Simulation summary

Ba3Ag2Ge3 (Cmcm) by DFT-r2SCAN -> mean Bader charge (Ba) 1.25 e, mean Bader charge (Ag) -0.50 e, mean Bader charge (Ge) -0.91 e
Mg3Ag2Zn2P4 (P-3m1) by DFT-r2SCAN -> mean Bader charge (Mg) 1.67 e, mean Bader charge (Ag) -0.39 e, mean Bader charge (Zn) 0.65 e, mean Bader charge (P) -1.38 e
rock-salt AmP by DFT-r2SCAN -> mean Bader charge (Am) 1.50 e, mean Bader charge (P) -1.50 e
Zr2TiZn2 (Cmmm, No. 65) by DFT-r2SCAN -> mean Bader charge (Zr) 0.81 e, mean Bader charge (Ti) 0.41 e, mean Bader charge (Zn) -1.01 e
K3LiAs2O7 (C2221) by DFT-r2SCAN -> mean Bader charge (K) 0.87 e, mean Bader charge (Li) 0.90 e, mean Bader charge (As) 2.76 e, mean Bader charge (O) -1.29 e
Ti2ZnIn (I4/mmm, No. 139) by DFT-r2SCAN -> mean Bader charge (Ti) 0.92 e, mean Bader charge (Zn) -0.86 e, mean Bader charge (In) -0.99 e
TaCrAl (Imma) by DFT-r2SCAN -> mean Bader charge (Ta) 0.33 e, mean Bader charge (Cr) -1.14 e, mean Bader charge (Al) 0.82 e
AgNi2S4 (Fd-3m, No. 227) by DFT-r2SCAN -> mean Bader charge (Ag) 0.46 e, mean Bader charge (Ni) 0.77 e, mean Bader charge (S) -0.50 e
Sr5CaSe6 (C2/m) by r2SCAN+rVV10 -> mean Bader charge (Sr) 1.50 e, mean Bader charge (Ca) 1.52 e, mean Bader charge (Se) -1.50 e
AgAu4Bi (F-43m, No. 216) by DFT-r2SCAN -> mean Bader charge (Ag) 0.27 e, mean Bader charge (Au) -0.23 e, mean Bader charge (Bi) 0.64 e
Ca2CoHfO6 (P2_1/c, No. 14) by r2SCAN+U -> mean Bader charge (Ca) 1.60 e, mean Bader charge (Co) 1.74 e, mean Bader charge (Hf) 2.63 e, mean Bader charge (O) -1.26 e
RhPd6Pt12 (R-3) by DFT-r2SCAN -> mean Bader charge (Rh) 0.27 e, mean Bader charge (Pd) 0.09 e, mean Bader charge (Pt) -0.07 e
ordered Ba0.25Sr0.75Ag (Pm, No. 6) by DFT-r2SCAN -> mean Bader charge (Ba) 1.10 e, mean Bader charge (Sr) 1.28 e, mean Bader charge (Ag) -1.23 e
BaAgAu2Ga (I-4m2, No. 119) by DFT-r2SCAN -> mean Bader charge (Ba) 1.36 e, mean Bader charge (Ag) -0.05 e, mean Bader charge (Au) -0.82 e, mean Bader charge (Ga) 0.33 e
YCoC2 (Cmcm, No. 63) by DFT-r2SCAN -> mean Bader charge (Y) 1.80 e, mean Bader charge (Co) 0.18 e, mean Bader charge (C) -0.99 e
BaMg4Pd (Pmma) by DFT-r2SCAN -> mean Bader charge (Ba) 1.02 e, mean Bader charge (Mg) 0.74 e, mean Bader charge (Pd) -4.00 e